Simulation summary

At the PBEsol level, Mg-doped polar orthorhombic Hf0.5Zr0.5O2 (Pca2₁) with Mg on 6.25% of cation sites and charge-compensating vacancies on 3.12% of O sites (ε = -2% (biaxial), (111) film, Hf15Zr15Mg2O62 SQS supercell, uniform P reversal along the tetragonal-mediated path) (remark: the same calculation in r2SCAN+rVV10 missed its lab check; the tetragonal structure is distorted; real films switch at far lower fields) shows an E_c (intrinsic, max. path slope, forward) of 8.5 MV/cm and an intrinsic coercive field for backward switching, from the steepest slope of the energy path of 7.1 MV/cm.